Calculated properties

r2SCAN meta-GGA gives orthorhombic PtSi in Pnma a bulk modulus of 188 GPa. SG4 gives a (11-20) film of FrLuS₂ (thickness t ≈ 8 Å (ordered-cell indices), K substitution at the outermost Fr sites) an ionization energy of 4.39 eV. HSE06 hybrid DFT gives V₄CrMn in P4/mmm, No. 123 a theoretical band gap of 0.00 eV. GGA-PBEsol gives a (110) slab of RhPt₅Pd₄ in P4/mmm, No. 123 (5.8 Å thick layer) a density of states within about 0.2 eV of the Fermi level of 1.867 states/eV per atom. HISS predicts that a (010) slab of Ag₅Al in Cmmm, No. 65 (18.1 Å thick layer) has a work function of 4.12 eV. GGA-PBEsol gives SrHN in Cmcm, No. 63 a lowest optical phonon at the zone centre (negative if imaginary) of 109.0 cm⁻¹. r2SCAN meta-GGA predicts that In substituting for Hg in Cu2HgI4 in P-42m (1 in 4) has a substitution energy of -0.05 eV. r2SCAN meta-GGA gives YBi₃C₆N₁₂ in R3, No. 146 an energy of mixing from Y2C3N6 and Bi2C3N6 in the R-3c structure of -1.345 meV/atom. rev-vdW-DF2 gives a (112̄0) slab of BaSbAs in P3m1, No. 156 (14.4 Å thick layer) a work function of 3.48 eV. r2SCAN meta-GGA predicts that RaRhF₆ in R3̄m, No. 166 has a volume of 15.3 Å³/atom. GGA-PBEsol predicts that Co₄ZrNbGe₄ in Cmmm, No. 65 has a density of states within about 0.4 eV of the Fermi level of 0.716 states/eV per atom, a shear modulus (Hill average) of 85.17 GPa, a Young's modulus (Hill average) of 222.0 GPa, a highest zone-centre vibration of the computed cell of 365.9 cm⁻¹, an energy of mixing from Co2ZrGe2 and Co2NbGe2 in the I4/mmm structure of 0.537 meV/atom and a Poisson's ratio (Hill average) of 0.303. r2SCAN meta-GGA gives a Sn dopant on an As site in In₂GaP₂As in P3̄m1, No. 164 (substitution level 1/4) a density of states within about 0.4 eV of the Fermi level of 0.382 states/eV per atom. r2SCAN+rVV10 gives a Sc dopant on a Pb site in pyrite-type lead(IV) oxide (substitution level 1/8) a net spin moment of the cell of 1 μB and a largest spin moment on one atom of 0.120 μB. r2SCAN meta-GGA predicts that a (110) slab of YScAgCu in P4mm, No. 99 (4.8 Å thick layer) has a mean distance to the nearest neighbour of 2.663 Å, a distance between the film's outermost nuclei of 2.606 Å and a shortest distance between two atoms of 2.556 Å. HSE06 hybrid DFT gives a (101̄0) slab of Mg₃RhAl₃Si₂ in P6̄2m, No. 189 (17.4 Å thick layer) a theoretical band gap of 0.00 eV. HSE12 gives the (100) surface of Ruddlesden-Popper Ba2SnO4 in I4/mmm (6.2 Å film) a theoretical band gap of 3.47 eV. GGA-PBEsol gives the (100) surface of WIr3 in Pmmn (8.7 Å film) a surface energy of 2.99 J/m2. EAM (force field) gives a (101) slab of Ag₃Cu₂ in P4/mmm, No. 123 (11.1 Å thick layer) a surface energy of 1.14 J/m2. r2SCAN+D3(BJ) gives a S dopant on a Se site (3-fold site) in Sb₈Se₃ in C2/m, No. 12 (substitution level 1/9) a density of states within about 0.4 eV of the Fermi level of 0.148 states/eV per atom. HSE06 hybrid DFT predicts that the (11-20) surface of Ga2AlB2As5 in R3m (7.5 Å film) has a theoretical band gap of 1.46 eV. BEEF-vdW predicts that La8Au6LiCu in Fmm2 has a density of states within about 0.4 eV of the Fermi level of 1.052 states/eV per atom. HSE06 hybrid DFT predicts that the (010) surface of FeCo6Ga3 in P21/m (6.0 Å film) has a theoretical band gap of 0.00 eV. HSE06+D3(BJ) gives a sheet of AsSeCl in P3m1, No. 156 (1 monolayer) (remark: doubtful: it includes the strain energy of another functional's geometry) an energy of formation of -0.26 eV/atom. OFR2 gives ytterbium monophosphide in Fm3̄m, No. 225 a density of states within about 0.4 eV of the Fermi level of 0.086 states/eV per atom. r2SCAN meta-GGA gives a neutral Ca monovacancy in ordered CaGa₂.₅Al₁.₅ in P4̄m2, No. 115 (30 atoms/cell) a density of states within about 0.4 eV of the Fermi level of 0.246 states/eV per atom. PBEsol+D3(BJ) predicts that the (11-20) surface of Mg4SeTe3 in R3m (8.9 Å film) has an electron affinity of 3.24 eV. vdW-DF2 gives a neutral H interstitial defect in ordered Rb₁.₅K₀.₅ZnGe in Pm, No. 6 (32-site supercell, all Δμ = 0 relative to the elemental phases) (remark: doubtful: it includes the strain energy of another functional's geometry) a defect formation energy of 0.38 eV. r2SCAN meta-GGA predicts that a (100) slab of MgPd₅Zn₂ in I4/mmm, No. 139 (10.2 Å thick layer) has a theoretical band gap of 0.00 eV. r2SCAN meta-GGA gives an Ag dopant on a Ca site (4-fold site) in Ca₃SnF₂ in Cmcm, No. 63 (substitution level 1/12) a lattice constant a of 9.004 Å, a lattice constant b of 12.08 Å, a lattice constant c of 5.189 Å, a mean distance from the doped site to its 4 nearest neighbours of 2.919 Å and a change in volume per atom of 2.899 %. OFR2 gives a (101) slab of SrRu₂Ge₂ in I4/mmm, No. 139 (11.9 Å thick layer) a work function of 4.45 eV. HISS predicts that the (010) surface of Ba2TiS3Se in Immm (7.3 Å film) has an electron affinity of 3.88 eV. r2SCAN meta-GGA predicts that a (101) slab of TaNb₂W₃ in P4/mmm, No. 123 (12.2 Å thick layer) has a density of states within about 0.2 eV of the Fermi level of 0.854 states/eV per atom.